Calculated properties

DD-r2SCANH predicts that C3 Si2 in I-4m2, No. 119 (external pressure of 10 GPa) has a calculated bandgap energy of 2.31 eV. HISS gives AlInPSb in Cm a calculated bandgap energy of 1.60 eV. HSEsol+SOC gives Pd1 Pt1 Rh1 Y1 in Pmmm, No. 47 a calculated bandgap energy of 0.00 eV. HISS predicts that AgAuAl2Se4 in I-4 has a calculated bandgap energy of 2.19 eV. PBEsol gives Ca3 Ir6 Lu2 Y1 in Cmmm, No. 65 a calculated bandgap energy of 0.00 eV. As measured, unstrained Na (bcc, Im-3m) has a band gap of 0 eV (a metal, no gap). HISS gives Na in Im-3m (-2.25% biaxial strain in the (111) plane, other dimensions held) a calculated bandgap energy of 0.00 eV. r2SCAN predicts that H6 In2 Ti1 in C2/m, No. 12 has a calculated bandgap energy of 0.00 eV. LDA predicts that Ag1 Hg2 In1 Se4 in I-42m, No. 121 (under biaxial strain of -2% in the (001) plane) has a calculated bandgap energy of 0.00 eV.